{"compound": "tetragonal (P42/nmc) ZrO2 with Al on 6.25% of the cation sites, Sc on 6.25% of the cation sites and compensating vacancies on 3.12% of the O sites", "system": "stress-free, one quasi-random Zr28Al2Sc2O62 cell", "method": "r2SCAN+rVV10", "remark": "this method missed its lab check; the tetragonal cell is distorted, and is tetragonal only on average", "mean static permittivity (at fixed strain)": 31.1, "lowest principal static permittivity (at fixed strain)": 23.8, "middle principal static permittivity (at fixed strain)": 32.5, "highest principal static permittivity (at fixed strain)": 36.9}
{"compound": "gas-phase dissociative electron attachment e⁻ + RuMeCl3 → RuMeCl2⁻ + Cl", "method": "CCSD(T)//ωB97X-D3(BJ)", "remark": "not checked against measurements; some of this molecule's thresholds have a large triples correction; a ground state's spin is unsure", "thermochemical threshold energy at 0 K [eV]": -0.02}
{"compound": "rock salt GaN with Zn on 12.5% of the cation sites and Si on 12.5% of the cation sites", "system": "stress-free, one quasi-random Ga36Zn6Si6N48 cell", "method": "DFT-LDA", "remark": "not checked against measurements", "lattice constant a [Å]": 4.163}
{"compound": "CrB-type NbB", "space_group": "Cmcm", "method": "LAK", "remark": "not checked against measurements", "Fermi surface area summed over both spins [Å⁻²]": 21.2, "mean Fermi velocity [×10⁵ m/s]": 7.07, "density of states at the Fermi level [states/(eV atom)]": 0.225}
{"compound": "gaseous GeH2", "system": "name: germylene", "method": "B2GP-PLYP-D3(BJ)//ωB97X-D3(BJ)", "remark": "not checked against measurements", "adiabatic ionization energy (the cation is in loosely held pieces) [eV]": 8.74, "vertical electron affinity [eV]": 0.99, "adiabatic electron affinity [eV]": 1.02, "anion vertical detachment energy [eV]": 1.01}
{"compound": "SiHOCH(CH2N(CH3)2)(CH3) adsorbed on Ni/Si-terminated NiSi(010) (axes b < a < c)", "method": "optB88-vdW//rev-vdW-DF2", "remark": "the same calculation in rev-vdW-DF2 missed its lab check", "formation energy (against CH4(g), NH3(g), H2O(g), SiH4(g) and H2(g)) [eV]": 1.85}
{"compound": "amorphous In-Ga-Zn-O (In:Ga:Zn = 1:3:6)", "system": "O atom (bonded to 3 Zn; 3.76 Å from the defect) at interstitial H (charge -1; as H on metal; nearest metals Ga at 1.6 Å, Zn at 2.1 Å, In at 2.7 Å, Zn at 3.2 Å and Ga at 3.3 Å)", "method": "r2SCAN meta-GGA", "remark": "not checked against measurements; a learned potential made the glass; usually not the lowest form at this charge; includes a lasting rearrangement of the glass; without the cell's charged background, about 0.2 eV higher per unit of positive charge; with the core hole its sign may differ", "initial-state O 1s binding-energy shift (relative to its element's mean in the defect-free film) [eV]": -0.36, "initial-state O 1s binding-energy shift (relative to the same atom without the defect) [eV]": -0.04}
{"compound": "reaction Ti(CH3CH(CH3)O)* + H* → Ti* + CH3CH(CH3)OH* on N/Ti-terminated TiN(100)", "method": "optB88-vdW//rev-vdW-DF2", "remark": "this method puts whole depositions too far uphill", "reaction energy (each species adsorbed separately) [eV]": 1.54}
{"compound": "gas-phase protolysis Si(CH3)3(N(CH3)2) + HCOOH → Si(CH3)2(N(CH3)2)(OCHO) + CH4", "method": "PW6B95-D3(BJ)//ωB97X-D3(BJ)", "remark": "the same calculation in ωB97M-V missed its lab check on activation energies", "activation enthalpy at 298 K (from separated reactants, singlet path) [kJ/mol]": 144.7}
{"compound": "appearance of F⁺ from gaseous PdF2 under electron impact (co-products: PdF + 2 e⁻)", "method": "B2GP-PLYP-D3(BJ)//ωB97X-D3(BJ)", "remark": "not checked against measurements; a ground state's spin is unsure", "thermochemical threshold energy at 0 K [eV]": 20.31}
{"compound": "diffusion of the Al self-interstitial along the metastable form of the coincidence interface of Al-terminated θ-CuAl2(001) with Ta-terminated WC-type TaN(0001)", "system": "periodic interface cell with 3:15 surface cells, 15° between the lattices, TaN strain 0.1% × -3.7%", "method": "RPBE", "remark": "the same calculation in r2SCAN missed its lab check; an idealized interface; the defect's lowest form includes an antisite, and might come apart; the clean interface may be only metastable", "segregation energy from the same defect in bulk CuAl2 (negative if bound) [eV]": -1.57}
{"compound": "B-doped rutile TiO2 with 1 B replacing Ti and 1 interstitial H per 8 formula units", "system": "lowest-energy configuration found, relaxed to zero stress, space group P1, parent rutile axes with a ≤ b", "method": "DFT (PBEsol)", "remark": "not checked against measurements; the cell is polar, so this may be a frozen ferroelectric's response; undoped rutile TiO2 comes out much too soft; includes local shifts around the defects", "ionic polarization from formal charges [μC/cm²]": 33.2}